DFT results

- SrNiF6 [R-3, no. 148]: DFT (r2SCAN) enthalpy of formation -2.71 eV/atom
- MgAlNbWN4 [P3m1]: DFT (r2SCAN) B_0 280 GPa
- HfCO4 [P21]: r2SCAN+rVV10 enthalpy of formation -2.56 eV/atom
- Be2AsN3 [Cmc2_1, no. 36]: r2SCAN+rVV10 volume 8.5 A^3/atom
- CuFeRh2O5 [Cmc2_1, no. 36]: r2SCAN+U+rVV10 mass per unit volume 7.22 g cm⁻³, energy above the lowest-energy combination of other phases 159 meV/atom
- Sc2WC2 [C2/c, no. 15]: DFT (r2SCAN) enthalpy of formation -0.57 eV/atom
- Nb6Mn6BeSi3As2 [P3, no. 143], double counting: fixed, bands: pbesol, kelvin: 600: PBEsol+DMFT at 600 K with a fixed double counting, paramagnetic DMFT gap in the paramagnetic phase 0.0 eV, DMFT quasiparticle mass enhancement m*/m_b 3.24, γ per formula unit (DMFT) 109.1 mJ/(mol K²), maximum persistent local moment μ_loc (one Cartesian component, paramagnetic DMFT) 1.73 Bohr magnetons, maximum DMFT instantaneous local moment √⟨m_z²⟩ 2.58 Bohr magnetons
- Cu3Be2O5 [P4_2/mmc, no. 131]: r2SCAN+U volume 9.1 A^3/atom
- NiCuAg3 [P4/nmm, no. 129]: DFT (r2SCAN) (remark: the magnetic order is undecided) net magnetic moment μ 0.00 μ_B/atom
- Fe3CoB2 [Cmmm, no. 65]: revTPSS net magnetic moment μ 1.14 μ_B/atom
- V6SiB [Pmc2_1, no. 26]: DFT (r2SCAN) net magnetic moment μ 0.00 μ_B/atom
- LuMn4Si2 [P42/mnm], (211) surface: DFT (r2SCAN) work function Φ 4.12 eV
- Ti4CN [P2_1/c, no. 14]: r2SCAN+DMFT at 600 K with a fixed double counting, paramagnetic DMFT gap in the paramagnetic phase 0.0 eV, DMFT quasiparticle mass enhancement m*/m_b 1.15, γ per formula unit (DMFT) 8.7 mJ/(mol K²), maximum DMFT instantaneous local moment √⟨m_z²⟩ 1.56 Bohr magnetons, maximum persistent local moment μ_loc (one Cartesian component, paramagnetic DMFT) 0.08 Bohr magnetons
- Ni2InAlO5 [C2/m, no. 12]: r2SCAN+U (remark: the magnetic order is undecided) maximum magnetic moment on an individual atom 1.69 Bohr magnetons, magnetization 0.12 T, magnetic energy difference ΔE = E_other − E_FM (lowest-energy other order) -45 meV per magnetic atom
- RuVO5 [Pnma]: r2SCAN+rVV10 volume 13.1 A^3/atom
- Sc3SiS2 [Immm, no. 71]: DFT (r2SCAN) net magnetic moment μ 0.00 μ_B/atom